Within PBEsol, ordered Mg0.5Zn0.5O (No. 166) is found to have a density of 5.294 g/cm³ and a mean distance to the nearest neighbour of 2.111 Å.

tantalum mononitride (No. 194) was studied in PET-OMat-S (machine-learned potential) (remark: without LO-TO splitting), where its highest zone-center phonon frequency equals 501 cm-1.

Within PBEsol, Ba2ZrPbO6 (No. 225) (biaxially strained by -0.75% in the (111) plane) is found to have a mean electron effective mass of 0.37 m_e.

Within PBEsol, Sc3Ta2N3O4 (I-4m2) is found to have a density of states within about 0.4 eV of the Fermi level of 0.410 states/eV per atom.

Within LDA, ordered AlIn0.5Ga0.5O3 (No. 164) (+0.75% axial strain in the [0001] direction) is found to have a lattice constant a of 3.133 Å, a lattice constant c of 11.82 Å, a density of 5.529 g/cm³, a mean distance to the nearest neighbour of 1.904 Å, a shortest distance from Ga to its first shell of neighbours of 2.047 Å and a longest distance from Ga to its first shell of neighbours of 2.047 Å.

Within PBE+D3(BJ), Sn2S3Se (P3m1) (at 4 GPa) (remark: without LO-TO splitting) is found to have a highest zone-center phonon frequency of 347 cm-1.

SnSi5Ge6 (No. 156) was studied in PBEsol, where its volume equals 23.1 Å³/atom.

Within PW91, ScGe2TaO6 (No. 225) (at 16 GPa) is found to have a volume of 12.0 Å³/atom.

InAlO3 (R3c) (+1% biaxial strain in the (11-20) plane) was studied in PBEsol, where its mean electron effective mass equals 0.28 m_e.

ordered GaTe0.25Se0.75 (No. 156) (-2.4% axial strain in the [11-20] direction) was studied in SevenNet-l3i5+D3(BJ) (machine-learned potential), where its lowest optical phonon at the zone centre (negative if imaginary) equals 13.63 cm⁻¹.

Within PBEsol, HfNbO4 (No. 115) (+1.2% axial strain in the [001] direction) is found to have a lattice constant a of 3.538 Å, a lattice constant c of 5.098 Å, a density of 8.727 g/cm³, a mean distance to the nearest neighbour of 2.043 Å, a shortest distance from O to its first shell of neighbours of 2.033 Å and a longest distance from O to its first shell of neighbours of 2.590 Å.

ordered Ba0.5Sr0.5ZrO3 (No. 44) (biaxially strained by -1% in the (010) plane) was studied in revPBE, where its calculated band gap equals 3.67 eV.